[SCAN] Ba5Ge3 (P4/ncc, no. 130), V_Ge (q = 0) (next to 1 Ge), 32-atom cell, Ba-rich growth conditions (remark: doubtful: it includes the strain energy of another functional's geometry): ΔEf = 0.38 eV